Simulation summary

According to PBEsol, SnPbGe4S2Te4 in Cm (+3% biaxial strain in the (001) plane) has a lowest optical phonon frequency at Γ (imaginary shown as negative) of 38.40 cm^-1.